## H2(ads) on Cl-precovered Ir(111) with an Cl areal density of 7.8 × 10^14 cm⁻², slab cell with a surface area of 1.03 nm²
rev-vdW-DF2 results
remark: the search may have missed a lower arrangement of the layer
d_min(H–Ir), adsorbate H to surface Ir: 1.72 angstrom
d(H–H) in the adsorbate: 0.93 angstrom